With PBEsol ΔSCF on r2SCAN+rVV10 geometries, we obtain for a C atom (bonded to 3 H and C; one of 5 alike) of intact adsorbed Nb(OEt)5 on SiO$_2$(101) (α-cristobalite, single SiOH: 4.9 nm⁻²) (coverage = 0.61/nm2) (remark: not checked against measurements) a core-level C 1s binding-energy shift (relative to C bonded to 3 H and C in gaseous Nb(OEt)5) of -0.57 eV.